crystal  case  method  remark  maximum depth d$_{max}$ of He below the topmost host atom (negative above it) [angstrom]  minimum projectile–W distance along the trajectory [angstrom]  maximum E$_{recoil}$ over all W atoms of the slab [eV]
bare W(100)  one impact of a neutral 15 eV He atom, incident along the normal, on a line that passes 0.35 Å from W 1.5 Å below the top and 1.87 Å from W 3.1 Å below the top, slab at 0 K  r²SCAN molecular dynamics  one trajectory, not a mean  0.47  1.15  0.87